[DFT-PBEsol] Ta2VSi2 (space group No. 127): bulk modulus = 218 GPa